Computed values

Compound  Case  Method  Remark  IR intensity per cell with the field normal to the surface [km/mol]
α-cristobalite SiO2(101) with 4.9 NH2 per nm²  band of the symmetric N-H stretch of weakly hydrogen-bonded NH2 bonded to Si (one mode per cell) at the reacting site before the step N-H* + SiMe3(NMe2) → N-SiMe3* + HNMe2, 1.6 nm² cell  PBEsol  not checked against measurements; one of several forms of this termination  0.1
clean Si(001)-2×1  band of the rock of SiH3 bonded to Si (2 modes per cell) at the reacting site after the step Si2H6(g) → Si2H5* + H* (at neighbouring atoms of two dimers in one row (bare Si and bare Ge)), 2.4 nm² cell  rev-vdW-DF2  not checked against measurements; the product may have lower forms  6.3